Simulation summary

Formula	Space group	Case	Theory	Remark	Result
CaB2H8	P42/m	Ba substituting for Ca, 1 in 4	PET-MAD-S 1.6 (machine-learned potential)	-	energy of substitution -0.40 eV
ZrTi2N4	Cmcm, #63	Sb(Ti) center, on 1 of 12 sublattice sites	DFT-PBEsol	-	energy of substitution 5.16 eV
CaLaS2(110) surface	P4/mmm, #123	17.2 Å slab	SCAN+rVV10	doubtful: it includes the strain energy of another functional's geometry	surface formation energy 0.71 J/m^2
La3GaO	C2/m, #12	neutral V(La) center (15-fold site), 30 atoms per supercell	DFT-r2SCAN	doubtful: the result may have an error that comes from the set-up or the analysis	average outward relaxation of the first-neighbor shell around the defect 0.287 angstrom